| compound | space group | system | functional | remark | result |
|---|---|---|---|---|---|
| HfMn6Sn6 | P6/mmm | (10-11) surface, 12.2 Å film | AM05 | doubtful: it includes the strain energy of another functional's geometry | surface energy σ 1.49 J/m2 |
| Hf3TaMn4 | P4/mmm | (110) surface, 4.4 Å film | PET-OMat-S (machine-learned potential) | - | surface energy σ 1.88 J/m2 |
| BiSb3Te6 | - | slab cut parallel to the (010) plane, about 8 Å thick (on the ordered crystal's own axes) | DFT-r2SCAN | - | E_vac − E_VBM 4.98 eV |
| Li2Se2Sr | #164 | neutral interstitial Sr (Sr_i), 30-atom cell, from the pure elements | MS2 | doubtful: it includes the strain energy of another functional's geometry | formation energy E_f 2.94 eV |
| Nb2S8WZr | #25 | - | TASK | - | density of states within about 0.4 eV of the Fermi energy 0.451 states/eV per atom |
| ordered CdS0.125Se0.875 | #156 | In at the Cd position (In_Cd) (site 7 of 8), 1 in 24 | DFT-HSE06 | - | theoretical largest spacing between adjacent energy levels near the Fermi level 1.035 eV; theoretical energy of the lowest unoccupied state relative to the highest occupied state 0.000 eV |
| Pd2VZn | #123 | (110) surface plane, 5.8 Å film | r²SCAN+D3(BJ) | - | surface energy σ 2.35 J/m2 |
| MgO3Zn2 | #11 | Li at the Zn position (Li_Zn) (site 2 of 2), 1 in 8 | DFT-PBEsol | doubtful: the moment doesn't fit the electron count, so bands are partly filled on this k-mesh | total magnetic moment per cell 0.754 Bohr magnetons; largest local magnetic moment (spin contribution) 0.076 Bohr magnetons |
| Cd8Hg2SSe6Te3 | #6 | - | DFT-PBEsol | doubtful: the k-mesh, or the interpolation on it, may be too coarse | lattice parameter a 7.575 Å; length of lattice vector b 4.389 Å |
| IrGe4 | P3121 | Ru substituting for Ir, 1 in 6 | PET-OMAD-S (machine-learned potential) | - | substitution energy 0.31 eV |
| Sr2MnGe2O7 | P-421m | N substituting for O (site 2 of 3), 1 in 28 | DFT-HSE06 | - | total magnetic moment per cell 19 Bohr magnetons; largest local magnetic moment (spin contribution) 4.241 Bohr magnetons |
| AgCdGaTeSe2 | Cc | - | DFT-HSE06 | - | ΔHf -0.54 eV atom⁻¹ |